Relaxed structures from a DFT study of a free-standing 1.22 nm diameter [0001] nanowire of Cu2Al3 (P-3m1); 40 atoms per repeat

They can include metastable forms, forms that only their symmetry keeps from distorting, and reference structures, such as a clean host or a free molecule. Many lattices were held, and may come from another functional.

A wire (24 Al and 16 Cu atoms), relaxed in PBEsol:
40
Lattice="4.9895 0 0 0 22.8 0 0 -11.4 19.7454" pbc="T F F"
Al 4.918 4.71 4.545
Al 1.746 2.676 5.681
Al 1.754 6.74 5.714
Cu 4.257 6.758 5.746
Cu 4.269 2.681 5.769
Al 3.229 4.701 6.886
Cu 0.732 8.745 6.893
Al 3.235 8.782 6.893
Cu 0.721 0.758 7.019
Cu 0.771 4.706 6.991
Al 3.195 0.846 7.07
Al 0.035 2.696 8.138
Al 0 6.738 8.074
Al 0.072 10.809 8.066
Al 1.76 8.786 9.244
Al 1.746 0.557 9.35
Cu 4.269 0.636 9.31
Al 1.804 4.678 9.283
Cu 4.26 4.718 9.306
Cu 4.218 8.692 9.293
Cu 0.73 6.682 10.44
Cu 0.72 10.764 10.436
Al 3.243 10.843 10.396
Al 3.229 2.614 10.501
Cu 0.771 2.708 10.453
Al 3.185 6.722 10.463
Al 4.954 8.705 11.607
Al 4.918 0.591 11.679
Al 0 4.662 11.671
Al 1.795 10.554 12.675
Cu 4.268 10.642 12.726
Cu 4.218 6.694 12.754
Al 1.754 2.619 12.852
Cu 4.257 2.655 12.852
Al 1.76 6.699 12.859
Cu 0.732 4.642 13.999
Al 3.235 4.66 14.031
Cu 0.72 8.719 13.976
Al 3.243 8.724 14.065
Al 0.072 6.69 15.2

A wire (24 Al and 16 Cu atoms), relaxed in r2SCAN:
40
Lattice="4.9895 0 0 0 22.8 0 0 -11.4 19.7454" pbc="T F F"
Al 4.972 4.71 4.574
Al 1.76 2.673 5.696
Al 1.752 6.741 5.704
Cu 4.254 6.758 5.735
Cu 4.283 2.688 5.784
Al 3.245 4.707 6.87
Cu 0.732 8.742 6.879
Al 3.235 8.782 6.877
Cu 0.75 0.765 7.034
Cu 0.794 4.707 7.009
Al 3.221 0.847 7.079
Al 0.054 2.697 8.148
Al 0.001 6.735 8.066
Al 0.02 10.781 8.066
Al 1.747 8.796 9.223
Cu 4.281 0.649 9.324
Al 1.809 4.679 9.286
Cu 4.257 4.717 9.31
Cu 4.198 8.673 9.283
Al 1.758 0.569 9.353
Cu 0.732 6.683 10.436
Cu 0.708 10.751 10.421
Al 3.231 10.831 10.392
Al 3.242 2.604 10.522
Cu 0.791 2.728 10.462
Al 3.181 6.721 10.459
Al 4.935 8.704 11.597
Al 4.971 0.62 11.679
Al 4.989 4.665 11.679
Cu 4.196 6.693 12.737
Al 1.768 10.553 12.666
Cu 4.239 10.634 12.711
Al 1.754 2.619 12.868
Cu 4.257 2.658 12.867
Al 1.745 6.693 12.875
Cu 0.735 4.642 14.01
Al 3.238 4.659 14.042
Cu 0.706 8.711 13.962
Al 3.229 8.727 14.049
Al 0.018 6.69 15.172
